| Formula | System | Functional | Remark | Result |
|---|---|---|---|---|
| an O vacancy with added N near the interface of amorphous Al2O3 on bixbyite In2O3(001) | 0.0 Å into the bixbyite In2O3 from interface 1 | HSE06 hybrid DFT | one site in one model; this method missed its lab check | a_iso (17O, atom with the most spin, q = +3) -39.7 MHz |
| 2-atom Cu cluster on the bare MgO(100) surface | before reaction with the surface | DFT (PBEsol) | the same calculation in r2SCAN+rVV10 missed its lab check | energy of the heaped or upright form less the flat-lying form -0.20 eV |